DFT results

compound; space group; system; functional; theoretical E_g [eV]
Pt2GeSi; -; (100) film, about 10 Å thick ({110} on the underlying tetragonal axes), with Sn for the outermost Ge; r2SCAN+rVV10; 0.00
scandium gold germanide (ScAuGe); P63mc, No. 186; -; DFT (PBE); 0.00